Calculated properties

compound & case & theory & remark & result \\
\hline
β-Si3N4(0001) with 6.0 NH2 and 6.0 NH per nm² & reaction N-H* + Al2Me6 → N-Al2Me5* + CH4 (first ligand exchange), 1.50 nm² cell & r2SCAN+rVV10 & this method missed its lab check on barriers; a lower path may exist & barrier height ΔE‡ referenced to the adsorbed reactant state 1.38 eV; saddle-point energy relative to the reactant asymptote 0.26 eV; reverse energy barrier from the product state before desorption 1.13 eV \\
alpha-cristobalite SiO$_2$ (101) surface, single silanol coverage 4.9 /nm² & reaction O-VO(OiPr)2* + H2O → O-V(OH)2(OiPr)2* (addition across a double bond; following O-H* + VO(OiPr)3 → O-VO(OiPr)2* + iPrOH; the grafted V is bonded to one O of the surface), 1.63 nm² surface cell & HSE06-D3(BJ)//r2SCAN+rVV10 & not checked against measurements; a higher saddle may lie on the way & forward reaction barrier from the adsorbed state 1.30 eV; ΔE$_{TS}$ with reactants at infinite separation as reference 0.58 eV; activation energy of the reverse reaction 0.17 eV \\
Ge(111) capped by a monolayer of H, one on each topmost Ge & etch step (*Ge)2GeI2 → the surface without it + GeI2(g) (GeI2 leaving; once the site has reacted with 1 HI), 1.25 nm² surface cell & r2SCAN+rVV10 & this method missed its lab check on barriers; the saddle may be that of another motion & activation energy 1.50 eV; overall barrier including desorption (largest rise from any state to a later one) 2.10 eV \\
hydroxylated monoclinic HfO$_2$($\bar{1}$11) with 2.3 terminal and 2.3 bridging OH/nm² & reaction O-AlMeCl* + H2O → O-AlCl(OH)* + CH4 (co-reactant's ligand exchange; following O-H* + AlMe2Cl → O-AlMeCl* + CH4; the grafted Al is bonded to one O and one OH of the surface), 1.31 nm² surface cell & r2SCAN+rVV10 & this method missed its lab check on barriers; a higher saddle may lie on the way; a lower path may exist; the barrier may be largely the molecule's release from another site & forward reaction barrier from the adsorbed state 1.79 eV; ΔE$_{TS}$ with reactants at infinite separation as reference 0.34 eV; energy barrier of the reverse surface reaction, from adsorbed products 2.09 eV \\